Simulation summary

Within DFT (r2SCAN), Bi₂HgS₄ (space group Fd3̄m) is found to have a ΔHf of -0.3 eV per atom.
Within DFT (PBEsol), PtZnSn (space group F4̄3m) is found to have a ΔHf of -0.4 eV per atom.